Computed values

At the r²SCAN level, ZrPd2Pt (Cmcm) shows a volumetric mass density of 12.86 g/cm3, an energy relative to the most stable decomposition products of -5 meV per atom, a cohesive energy (E_coh) of 5.84 eV per atom and an electronic DOS g(E_F) of 0.28 per eV per atom.